DFT results

Formula, Symmetry, System, measured, Functional, Remark, Surface energy per unit area [J/m²]
CaCu2Al2(100), #129, 8.3 Å film, -, PET-OMAD-S (machine-learned potential), -, 1.1
SrNi4In2, I4/mcm, "(101) surface, 11.0 Å film", -, r2SCAN+rVV10, doubtful: it includes the strain energy of another functional's geometry, 1.4
magnesium bismuthide (Mg3Bi2), #167, "(0001) face, 11.5 Å film", -, HSE06, doubtful: it includes the strain energy of another functional's geometry, 0.3
Hf2VZn(110), #123, 11.6 Å film, -, HSE06, doubtful: it includes the strain energy of another functional's geometry, 2.0
L12 YPd3(111), -, 11.7 Å film, -, MEAM (force field), -, 2.4
Rh3Pd(110), #123, 7.6 Å film, -, PBEsol, -, 2.6
CsTl2NbTe4(100), #121, 8.2 Å film, -, PBEsol, -, 0.2
TiVO4, C2221, "(110) surface, 13.8 Å film", -, PBEsol, -, 0.7
Co3Ge2(10-11), #166, 4.2 Å film, -, PBEsol, -, 1.7
TiTaW, P3m1, "(11-20) surface, 11.3 Å film", -, r2SCAN, -, 2.6
β-USi2, P6/mmm, "(11-20) surface, 4.0 Å film", -, HSE06, doubtful: it includes the strain energy of another functional's geometry, 1.0
AgCuF6(11-20), #148, 13.1 Å film, -, PBEsol, -, 0.5
Al4N2PAs(11-20), #156, 5.3 Å film, -, r2SCAN, -, 0.7
Zn2InSb2(11-20), #164, 4.3 Å film, -, r2SCAN+SOC, doubtful: it includes the strain energy of another functional's geometry, 0.4
Mo3IrPt2(100), #10, 4.9 Å film, -, LDA, doubtful: it includes the strain energy of another functional's geometry, 2.9
strontium selenite (SrSeO3), #62, "(100) face, 6.2 Å film", -, r2SCAN, -, 0.3
Au4In2Sb(11-20), #166, 3.6 Å film, -, HSE12, doubtful: it includes the strain energy of another functional's geometry, 0.5
cesium hexafluoroaurate (CsAuF6), #166, "(11-20) face, 16.1 Å film", -, PBEsol, -, 0.1
PtAgBi2, P-3m1, "(11-20) surface, 8.9 Å film", -, HSE06, doubtful: it includes the strain energy of another functional's geometry, 0.6
Hf6CuTe2, P-62m, "(10-10) surface, 13.0 Å film", -, vdW-DF3-opt1, doubtful: it includes the strain energy of another functional's geometry, 1.5
MoNiCu2(110), #99, 9.1 Å film, -, r2SCAN, -, 2.3
FeSb2O6(100), #136, 7.0 Å film, -, N12, doubtful: it includes the strain energy of another functional's geometry, 1.1
hcp tin(11-20), -, 6.7 Å film, "Sn (phase not stated): mean surface energy 0.685 J/m² (at high temperature, zero creep)", PET-MAD-S 1.6 (machine-learned potential), doubtful, 0.1
KAuCl2(100), #12, 16.3 Å film, -, LDA, doubtful: it includes the strain energy of another functional's geometry, 0.1